r2SCAN with HSE06 band edges predicts that Zr on the Tb site in TbBi2O4Br [P4/mmm, #123] (at the chemical potential limit most favorable to the defect) has a charge-state +1 formation energy (E_F at the VB maximum) of -1.77 eV and a charge-state 0 formation energy (E_F at the VB maximum) of 0.50 eV.